Computed values

r2SCAN meta-GGA gives K2NiF4-type barium orthostannate (+3% shear strain between [110] and [001]) a ΔE vs. the undeformed cell of 2.042 meV per atom and a shearing stress of 1.316 GPa.
PET-OMat-S (machine-learned potential) gives Fe$_{5}$NiPt$_{4}$ [P4/mmm] (-1.5% uniaxial strain along [001]) a ΔE vs. the undeformed cell of 1.690 meV per atom and a uniaxial tensile stress (negative in compression) of -2.729 GPa.
r2SCAN meta-GGA predicts that A15 V3Pt [Pm-3n] (-3% uniaxial strain along [111], other dimensions held) (remark: doubtful) has a ΔE vs. the undeformed cell of 14.41 meV per atom.
DFT (PBEsol) gives USn [R-3m] (+2.4% uniaxial strain along [0001]) (remark: doubtful) a ΔE vs. the undeformed cell of 7.366 meV per atom.
MACE-MPA-0 (machine-learned potential) gives CoFeSi [Pnma] (+2.4% biaxial strain in the (010) plane, other dimensions held) a ΔE vs. the undeformed cell of 14.92 meV per atom and a mean in-plane stress σ$_{∥}$ (positive = tensile) of 8.309 GPa.
SevenNet-0 (machine-learned potential) predicts that Co$_{2}$MnPb [Fm$\bar{3}$m] (+1.5% uniaxial strain along [001]) has a ΔE vs. the undeformed cell of 0.496 meV per atom and a uniaxial tensile stress (negative in compression) of 0.734 GPa.
DFT (PBEsol) gives SrCaPd2Al4Si2 [C2] (-2.4% biaxial strain in the (100) plane) (remark: doubtful) a ΔE vs. the undeformed cell of 10.85 meV per atom.
r2SCAN meta-GGA predicts that GeO$_{6}$Sr$_{2}$V [Fm$\bar{3}$m] (+2.25% shear strain between [001] and [110]) (remark: doubtful) has a ΔE vs. the undeformed cell of -1.094 meV per atom and a shearing stress of 3.028 GPa.
PET-OMat-S (machine-learned potential) gives Cu$_{3}$NiPt$_{4}$ [P4/mmm] (+1.5% uniaxial strain along [100]) a ΔE vs. the undeformed cell of 1.216 meV per atom and a uniaxial tensile stress (negative in compression) of 1.899 GPa.
DFT (PBEsol) gives BiLaO$_{4}$ [C2/c] (-0.5% uniaxial strain along [010]) a ΔE vs. the undeformed cell of 0.196 meV per atom and a uniaxial tensile stress (negative in compression) of -0.628 GPa.
EAM (force field) gives Co5Cu3 [R-3m] (+2.25% biaxial strain in the (0001) plane, other dimensions held) a ΔE vs. the undeformed cell of 12.13 meV per atom and a mean in-plane stress σ$_{∥}$ (positive = tensile) of 6.927 GPa.
PET-OMAD-S (machine-learned potential) predicts that B$_{2}$BaNa$_{2}$O$_{6}$Sr [Cm] (-2% biaxial strain in the (100) plane) has a ΔE vs. the undeformed cell of 4.635 meV per atom and a mean in-plane stress σ$_{∥}$ (positive = tensile) of -2.935 GPa.
PET-MAD-S 1.6 (machine-learned potential) predicts that Cu$_{2}$O$_{4}$Zn [I4$_{1}$/a] (-2.4% biaxial strain in the (001) plane) has a ΔE vs. the undeformed cell of 10.87 meV per atom and a mean in-plane stress σ$_{∥}$ (positive = tensile) of -7.759 GPa.
SevenNet-l3i5 (machine-learned potential) predicts that CoCu$_{4}$Nb [F$\bar{4}$3m] (+3% biaxial strain in the (001) plane, other dimensions held) has a ΔE vs. the undeformed cell of 29.14 meV per atom and a mean in-plane stress σ$_{∥}$ (positive = tensile) of 10.88 GPa.
PET-OMat-S (machine-learned potential) gives NpSn3 [Pm-3m] (+4.5% biaxial strain in the (001) plane, other dimensions held) a ΔE vs. the undeformed cell of 33.92 meV per atom and a mean in-plane stress σ$_{∥}$ (positive = tensile) of 4.454 GPa.
PET-OMat-S (machine-learned potential) gives Ni$_{4}$RhTa [F$\bar{4}$3m] (+2% biaxial strain in the (111) plane) a ΔE vs. the undeformed cell of 12.01 meV per atom and a mean in-plane stress σ$_{∥}$ (positive = tensile) of 7.557 GPa.
GFN1-xTB (tight binding) predicts that PtS$_{8}$SnTi$_{2}$ [P3m1] (-2.4% biaxial strain in the (0001) plane) (remark: doubtful: it relaxed to a cell whose proportions differ from the given one's by over 8%) has a ΔE vs. the undeformed cell of 7.556 meV per atom and a mean in-plane stress σ$_{∥}$ (positive = tensile) of -3.061 GPa.
DFT (PBEsol) predicts that MgPb4S5 [R-3m] (-1.5% uniaxial strain along [11-20]) has a ΔE vs. the undeformed cell of 1.127 meV per atom and a uniaxial tensile stress (negative in compression) of -0.964 GPa.
r2SCAN meta-GGA gives orthorhombic tridymite (SiO2) [C2221] (+2.4% biaxial strain in the (010) plane) a ΔE vs. the undeformed cell of 1.091 meV per atom and a mean in-plane stress σ$_{∥}$ (positive = tensile) of 0.733 GPa.
PET-OMat-S (machine-learned potential) predicts that Al$_{2}$Ga$_{2}$InP$_{5}$ [I$\bar{4}$m2] (-4.5% biaxial strain in the (001) plane) has a ΔE vs. the undeformed cell of 35.82 meV per atom and a mean in-plane stress σ$_{∥}$ (positive = tensile) of -6.128 GPa.
rev-vdW-DF2 gives molybdenum trioxide (MoO$_{3}$) [Cmcm] (-0.8% biaxial strain in the (100) plane) a ΔE vs. the undeformed cell of 1.250 meV per atom and a mean in-plane stress σ$_{∥}$ (positive = tensile) of -1.532 GPa.
HSE06 hybrid DFT gives PtYb [Pm$\bar{3}$m] (+1.2% biaxial strain in the (111) plane) a ΔE vs. the undeformed cell of 2.770 meV per atom and a mean in-plane stress σ$_{∥}$ (positive = tensile) of 1.654 GPa.
EAM (force field) gives Al$_{2}$CoNi [Pmma] (+1% biaxial strain in the (010) plane) a ΔE vs. the undeformed cell of 1.878 meV per atom and a mean in-plane stress σ$_{∥}$ (positive = tensile) of 2.680 GPa.
MACE-MPA-0 (machine-learned potential) gives Ag$_{6}$HfMg$_{3}$Ti$_{2}$ [Cmmm] (+1% uniaxial strain along [100]) (remark: doubtful: it relaxed to a cell whose proportions differ from the given one's by over 8%) a ΔE vs. the undeformed cell of 0.381 meV per atom and a uniaxial tensile stress (negative in compression) of 0.665 GPa.
PET-OMat-S (machine-learned potential) predicts that AlLa$_{2}$LuO$_{6}$ [Pm] (+2% uniaxial strain along [001], other dimensions held) has a ΔE vs. the undeformed cell of 1.501 meV per atom and a uniaxial tensile stress (negative in compression) of 1.608 GPa.
PET-OMAD-S (machine-learned potential) gives Pb4SSe2Te [F222] (-1.5% biaxial strain in the (110) plane) a ΔE vs. the undeformed cell of 3.577 meV per atom and a mean in-plane stress σ$_{∥}$ (positive = tensile) of -1.338 GPa.
r2SCAN meta-GGA gives inverse perovskite InNTi$_{3}$ (+1.2% biaxial strain in the (111) plane) a ΔE vs. the undeformed cell of 1.377 meV per atom and a mean in-plane stress σ$_{∥}$ (positive = tensile) of 1.867 GPa.
PET-OMat-S (machine-learned potential) gives Ir2CoPdSi2 [P3m1] (-3% biaxial strain in the (0001) plane) a ΔE vs. the undeformed cell of 27.72 meV per atom and a mean in-plane stress σ$_{∥}$ (positive = tensile) of -10.86 GPa.
MACE-MPA-0 (machine-learned potential) gives wurtzite BeO [P63mc] (+1.8% shear strain between [11-20] and [1-100]) a ΔE vs. the undeformed cell of 0.927 meV per atom and a shearing stress of 2.344 GPa.
r2SCAN+rVV10 predicts that 3R graphite (carbon) (-1% uniaxial strain along [0001]) has a ΔE vs. the undeformed cell of 0.191 meV per atom and a uniaxial tensile stress (negative in compression) of -0.449 GPa.
SevenNet-0 (machine-learned potential) gives InNSc$_{2}$ [R$\bar{3}$m] (-1% uniaxial strain along [0001]) a ΔE vs. the undeformed cell of 0.721 meV per atom and a uniaxial tensile stress (negative in compression) of -1.315 GPa.
DFT (PBEsol) gives Ba2TiSnO6 [P4/mmm] (-0.75% uniaxial strain along [001]) a ΔE vs. the undeformed cell of 0.662 meV per atom and a uniaxial tensile stress (negative in compression) of -1.953 GPa.